HISS gives Mn2 Se4 Ti1(010) surface (space group Cm) (7.0 Å film) (remark: doubtful: it includes the strain energy of another functional's geometry) a surface formation energy of 0.25 J/m2. HSE06 predicts that the (110) surface of Pt2PdCu3 (space group P4/mmm) (5.8 Å film) (remark: doubtful: it includes the strain energy of another functional's geometry) has a surface formation energy of 1.69 J/m2. r²SCAN+SOC predicts that Ba1 Ca1 Pt1(001) surface (space group P4/nmm) (16.1 Å film) has a surface formation energy of 0.35 J/m2. r2SCAN gives Ga1 N1 Zr2(11-20) surface (space group R3m) (6.4 Å film) a surface formation energy of 1.76 J/m2. HSE06 predicts that Ge2 Pd1 Pt5 Si1(010) surface (space group Amm2) (11.4 Å film) (remark: doubtful: it includes the strain energy of another functional's geometry) has a surface formation energy of 1.47 J/m2. r2SCAN gives Ni3 Ti2(001) surface (space group Cmcm) (4.3 Å film) a surface formation energy of 1.96 J/m2. r2SCAN predicts that Mo1 Si1 Ta1(100) surface (space group Pnma) (13.6 Å film) has a surface formation energy of 3.15 J/m2. HSE06 gives Ag2 Ba2 Se5 Th1(100) surface (space group C2/m) (12.7 Å film) a surface formation energy of 0.43 J/m2. BEEF-vdW predicts that the (11-20) surface of PdPt2NiGe2 (space group P3m1) (8.0 Å film) (remark: doubtful: it includes the strain energy of another functional's geometry) has a surface formation energy of 1.31 J/m2. PET-MAD-S 1.6 (machine-learned potential) gives Ge2 Mg3(100) surface (space group P43212) (8.0 Å film) a surface formation energy of 0.64 J/m2. r²SCAN+rVV10 predicts that Rb2 Te5(001) surface (space group C2/m) (5.1 Å film) has a surface formation energy of 0.25 J/m2. MACE-MPA-0 (machine-learned potential) gives Ge2 Rh3 Zr1(10-10) surface (space group P63/mmc) (3.7 Å film) a surface formation energy of 1.63 J/m2. SG4 predicts that orthorhombic perovskite barium hafnium sulfide(001) surface (6.9 Å film) (remark: doubtful: it includes the strain energy of another functional's geometry) has a surface formation energy of 0.56 J/m2. r2SCAN predicts that the (11-20) surface of CrNbCN (space group R3m) (6.1 Å film) (remark: doubtful) has a surface formation energy of 2.79 J/m2. PBEsol predicts that Co4 Fe4 Ni5(100) surface (space group I4/m) (8.9 Å film) has a surface formation energy of 2.97 J/m2. r2SCAN predicts that the (11-20) surface of Ru2CoNi (space group P-6m2) (3.9 Å film) (remark: doubtful: it includes the strain energy of another functional's geometry) has a surface formation energy of 2.72 J/m2. PET-MAD-S 1.6 (machine-learned potential) gives Hg1 K1 Te1 Tl1(110) surface (space group F-43m) (11.3 Å film) (remark: doubtful: the cells may differ in a second way, such as a distortion that only some of them made, so their differences needn't come from the stated change) a surface formation energy of 0.16 J/m2. MS-PBEl gives Al3 Co2 Nb1(110) surface (space group P4/mmm) (8.0 Å film) (remark: doubtful: it includes the strain energy of another functional's geometry) a surface formation energy of 2.28 J/m2. PET-OMat-S (machine-learned potential) predicts that the (001) surface of YIrGa (space group Pnma) (3.8 Å film) has a surface formation energy of 1.12 J/m2. PBEsol predicts that Au1 Pd2 Rh1 Sc4(10-10) surface (space group R-3m) (6.7 Å film) has a surface formation energy of 1.54 J/m2. PBEsol gives La1 Mg1 Pd4 Sc2(11-20) surface (space group R-3m) (4.6 Å film) a surface formation energy of 1.15 J/m2. PET-OMat-S (machine-learned potential) predicts that Al2 Ni2 Y1(100) surface (space group I4/mmm) (7.9 Å film) has a surface formation energy of 1.45 J/m2. HSE06 predicts that Cd1 Hg4 Se2 Te3(100) surface (space group I-4m2) (4.5 Å film) (remark: doubtful: it includes the strain energy of another functional's geometry) has a surface formation energy of 0.11 J/m2. PBEsol gives the (100) surface of Ni2AuIn (space group I-4m2) (5.7 Å film) a surface formation energy of 1.62 J/m2. r²SCAN+SOC gives As2 Si1 Ti3 Zr3(10-10) surface (space group P-62m) (12.0 Å film) (remark: doubtful: it includes the strain energy of another functional's geometry) a surface formation energy of 1.97 J/m2. r²SCAN+D3(BJ) gives Cd1 K2 S4 Sn1(100) surface (space group C2) (10.6 Å film) a surface formation energy of 0.39 J/m2. MACE-MPA-0 (machine-learned potential) predicts that ordered In0.8Al0.2N(100) surface (space group I-4m2) (6.9 Å film) (remark: doubtful: the cells may differ in a second way, such as a distortion that only some of them made, so their differences needn't come from the stated change) has a surface formation energy of 1.36 J/m2. r2SCAN predicts that Mg1 Ni1(10-10) surface (space group P63/mmc) (8.6 Å film) has a surface formation energy of 1.55 J/m2. MEAM (force field) gives Ni4 Pt5(100) surface (space group C2/m) (8.0 Å film) a surface formation energy of 1.88 J/m2. r2SCAN gives Cl6 Li1 Ti1 Tl2(10-10) surface (space group P-3m1) (5.9 Å film) a surface formation energy of 0.09 J/m2. PET-OMAD-S (machine-learned potential) predicts that ordered Ta0.5Nb0.5C(001) surface (space group I41/amd) (8.9 Å film) has a surface formation energy of 1.54 J/m2. PET-MAD-S 1.6 (machine-learned potential) predicts that Ag1 Rh2 Sn4(10-11) surface (space group R-3m) (3.6 Å film) has a surface formation energy of 0.89 J/m2.